First-principles data

the short-circuited RuO₂(100)/Pca2_1-Hf₀.₅Zr₀.₅O₂(001)/RuO₂(100) heterostructure with each electrode terminated by its O plane (8 cation planes thick, ordered alloy, rutile RuO2 strained to fit the film, abrupt single-domain model, polarization counted from cubic fluorite, with 1/2 H added for each outermost cation at its top interface, polarized away from the top interface, at the interface that the polarization points away from) was studied in r2SCAN+rVV10 (remark: not checked against measurements; the film reconstructed here), where its area-normalised count of contacts from film hafnium to electrode ruthenium equals 6.3 per nm², its min. contact length (film Hf to electrode Ru) equals 3.04 Å and its mean interfacial bond length between film Hf and electrode Ru equals 3.26 Å.